Computed values

Q: What does rev-vdW-DF2 give for NiCp(NO) adsorbed on Ni-terminated δ-Ni2Si(100) (axes b < a < c) precovered with 4.8 I per nm² (cell cross-section 1.05 nm^2)?
A: The intra-adsorbate Ni–N bond length is 1.80 Å and the intra-adsorbate N–O bond length is 1.19 Å.